{"formula": "BaSrZr2O6", "sg": "I-42m, No. 121", "xc": "PBEsol", "theoretical band gap [eV]": 3.5}
{"formula": "Ta4GaTeSe3S4", "sg": "R3m, No. 160", "xc": "HSE06", "density of states within about 0.4 eV of the Fermi level [states/eV per atom]": 0.222}
{"formula": "Co2PtNi3", "sg": "Amm2, No. 38", "case": "neutral Ni vacancy defect (Vac_{Ni}) (next to 4 Co, 6 Ni and 2 Pt), 36-atom cell", "xc": "r2SCAN", "density of states within about 0.4 eV of the Fermi level [states/eV per atom]": 1.010, "spin polarisation near the Fermi level [%]": -70.96, "net spin moment of the cell [μB]": 38.28, "largest spin moment on one atom [μB]": 2.092}
{"formula": "SrNi3Ge2 (10-10) surface", "sg": "P63/mmc, No. 194", "case": "3.5 Å film", "xc": "r2SCAN", "work function [eV]": 4.4}